At the PET-OMat-S (machine-learned potential) level, Mn-site Fe in MnTe (manganese(II) telluride) (P3̄m1) (biaxial ε∥ = -3% on (0001), doping level 1/18) shows a ΔE_sub of 0.5 eV.
At the DFT-PBE level, Ti-site Ta in TiHfC₂ (R3̄m) (substitution level 1/7) (remark: doubtful: it includes the strain energy of another functional's geometry) shows a ΔE_sub of -0.2 eV.